Simulation summary

CoPtSi2 [Pmc21], (010)-oriented surface, 5.9 Å thick
functional: r2SCAN meta-GGA
mean distance to the nearest neighbour: 2.262 Å
distance between the film's outermost nuclei: 4.639 Å
shortest distance between two atoms: 2.229 Å

Ga2AlAsSb2 [P3m1], substitutional Si on the Al site, 1 out of 4
functional: PET-OMAD-S (machine-learned potential)
substitution energy: 0.6 eV